Calculated properties

Task: estimate the DFT (LDA) result for a neutral Zn vacancy in CaZnSbH [P3m1] (36-atom cell).
Answer: calculated largest energy gap near the Fermi level 0.950 eV and calculated HOMO-LUMO energy gap ΔEHL 0.000 eV

Task: estimate the DFT (r2SCAN) result for W_Ir (site 1 of 2) in orthorhombic Ir1 Ta1 [Pmma, no. 51] (16.7% W).
Answer: near-Fermi-level density of states (DOS, window half-width ≈ 0.4 eV) 0.681 states/eV per atom

Q: What does r²SCAN+SOC give for Ga_Zn (site 2 of 3) in monoclinic Hf2 Sc1 Zn9 [C2/m, no. 12] (1 in 27)?
A: The near-Fermi-level density of states (DOS, window half-width ≈ 0.4 eV) is 0.573 states/eV per atom.

Q: What does DFT (LDA) give for monoclinic F8 Ge2 Zr1 [C2/m, no. 12]?
A: The calculated largest energy gap near the Fermi level is 4.214 eV and the calculated HOMO-LUMO energy gap ΔEHL is 4.214 eV.